First-principles data

HSE06 ΔSCF on r2SCAN+rVV10 geometries gives a surface Zr atom (bonded to 6 O, and to N of the adsorbate; 1.5 Å below the adsorbate-free surface's top heavy atom) beside the adsorbed product of the step O-Zr(C5H5)(NMe2)2* + H2O → O-Zr(C5H5)(NMe2)(OH)* + HNMe2 (earlier: ZrCp(NMe2)3 binds at O-H and loses NMe2 as HNMe2) on hydroxylated monoclinic ZrO2(-111) surface (4.5 bridging OH/nm²) (adsorption density 0.75 nm⁻²) (remark: its lab check passed, but had no case like this; its calibration, in a metal, may not carry over; the product may have lower forms; less sure for a transition metal in a compound) a Zr 3d5/2 core-level binding energy (CLBE, from the surface's pre-adsorption vacuum level, aligned to one measured peak) of 186.08 eV.